{"formula": "NiTiHfSi₂", "sg": "Pmc2₁, #26", "xc": "SCAN", "remark": "doubtful: it includes the strain energy of another functional's geometry", "enthalpy of mixing ΔH_mix from the P4/mbm end members Ti₂NiSi₂ and Hf₂NiSi₂ [meV per atom]": 3.081}